First-principles data

Crystal, Symmetry, Case, Theory, V/N [Å³/atom]
In₂Ga₅As₂Sb₅, "Cm, monoclinic", biaxially strained by +1% in the (100) plane, PBEsol, 29